Calculated properties

| compound | space group | case | method | ionization potential [eV] |
|---|---|---|---|---|
| TiZrHf2Se8 | C2/m | nanosheet, 2 layers | rev-vdW-DF2 | 5.62 |
| GdAlO3 perovskite | Pnma | (100) surface, 8.0 Å film | r²SCAN | 6.38 |